HSE06 run on monoclinic BeCs2O2 [No. 14] finished: calculated electronic band gap = 4.4 eV
Quantum ESPRESSO (PBE, equivalent core) run on HO–Si(NH)–CH2–Si–OCH3 dimers at +1.5% strain finished: ΔE_B(N 1s) = -1.32 eV, right-atom Si 2p BE shift = 1.14 eV
LDA run on triclinic HfNaRbF6 [No. 2] finished: theoretical density = 5.54 g/cm^3
evGW0 run on Sc3AlO6 [R-3] finished: calculated electronic band gap = 7.7 eV
r2SCAN run on K2PtH4 [P42/mnm] finished: atomic volume = 18 Å^3/atom
learned potential, on a structure that it relaxed and DFT didn't run on tetragonal GaZnAuPd [No. 129], (100) slab finished: C adsorption energy from a machine-learned potential (structure relaxed with the same potential) = 3.73 eV, CH3 adsorption energy from relaxation with a machine-learned potential = 0.78 eV, difference in adsorption energies (C minus CH3) from geometry optimisation with a machine-learned force field = 2.95 eV
r2SCAN run on Cl/Si1Ge3Si1/NC slab (ε = +1%, p_s = 2.45×10¹³ cm⁻²) finished: Stark-induced change in the band gap = -44 meV, voltage on the gate = -2.83 V, capacitive equivalent thickness = 1.64 nm
r2SCAN run on hexagonal CuAcSi [No. 187] finished: E_form = -0.6 eV atom⁻¹